DFT results

Sr3PN (space group Pm-3m); r²SCAN+rVV10; ratio of bulk to shear moduli (K/G): 1.25; compressional wave velocity: 5.34 km/s; transverse wave speed cT: 3.32 km/s; average sound velocity: 3.66 km/s; TD: 370 K; κ_min: 0.77 W/m·K